DFT results

formula & system & functional & length of the new Ge-Br bond in the product (shorter of two) [Å] & length of the new Ge-Br bond in the product (longer of two) [Å] \\
\hline
Ge(110) covered by 1 ML F (one per top Ge atom) & etch step (*Ge)(*GeF)2GeF + Br2(g) → (*Ge)(*GeF)GeBrF + *GeBrF (Br2 breaking the Ge-Ge chain bond), 1.36 nm² cell & r2SCAN+rVV10 & 2.27 & 2.27 \\